First-principles data

| Crystal | Case | Functional | Mean distance from P to 4 C neighbours (for the defect's P) [Å] |
|---|---|---|---|
| 3C-silicon carbide | phosphorus-for-silicon substitution, 3C polytype, charge +1, Td symmetry | RPBE at r²SCAN's lattice | 1.824 |